Simulation summary

Crystal & Space group & Functional & Remark & Formation energy [eV per atom] \\
\hline
tetragonal Cu5AgAl2 & P4/mmm & DFT-PBEsol & - & -0.14 \\
tetragonal AlZnTa & P4/nmm & rMS-RPBEl & doubtful: it includes the strain energy of another functional's geometry & -0.09 \\
rhombohedral ordered AlAs0.8Sb0.2 & R3m & DFT-r2SCAN & - & -0.53 \\
rhombohedral ordered ZrS0.5Se0.5Te & R3m & DFT (LDA) & doubtful: it includes the strain energy of another functional's geometry & -1.10 \\
cubic GaNaFr2F6 & Fm-3m & DFT-r2SCAN & - & -3.01 \\
monoclinic Cd2Cs2SSe2 & C2/m & mBEEF & - & -1.03 \\
orthorhombic W2Sc3Se & Immm & r2SCAN+SOC & - & 0.15 \\
cubic ZnAu7 & Fm-3m & PET-OMAD-S (machine-learned potential) & - & -0.07 \\
tetragonal SnGe13 & I-4m2 & DFT-r2SCAN & - & 0.02 \\
orthorhombic ZnNa2KH5 & Immm & DFT-r2SCAN & - & -0.18 \\
rhombohedral Al3AgZr2 & R-3m & DFT-PBEsol & - & -0.48 \\
orthorhombic ZrCdAg2Se2Te2 & Fmm2 & PET-OMAD-S (machine-learned potential) & - & -0.40 \\
cubic AuMoZr2 & Fm-3m & WC & doubtful: it includes the strain energy of another functional's geometry & -0.27 \\
rhombohedral InLuSe2 & R-3m & DFT-PBEsol & - & -1.22 \\
Pt8Co2ZnHg & I4/mmm & DFT-PBEsol & - & -0.12 \\
triclinic InAgCl3Br & P1 & r2SCAN+D3(BJ)-ATM & doubtful: it includes the strain energy of another functional's geometry & -1.07 \\
orthorhombic ordered Si0.5Ge0.5C & Ama2 & AM05 & doubtful: it includes the strain energy of another functional's geometry & 0.80 \\
hexagonal GaHf2O & P6_3/mmc & DFT-HSE06 & - & -1.32 \\
tetragonal CdCu2SiS4 & I-42m & SCAN & doubtful: it includes the strain energy of another functional's geometry & -0.65 \\
rhombohedral Au2CuSb2Sn & R3m & DFT-HSE06 & - & 0.02 \\
tetragonal ordered Sc0.25Ga0.5Al0.25N & P-4m2 & optB88-vdW & - & -1.13 \\
orthorhombic InLuCsF7 & Amm2 & TPSS & doubtful: it includes the strain energy of another functional's geometry & -3.23 \\
Li2Ba2ZrSe3S2 & C2/m & BEEF-vdW & - & -1.73 \\
tetragonal Ru2CaBGe2 & P4/mmm & PET-OMAD-S (machine-learned potential) & - & -0.50 \\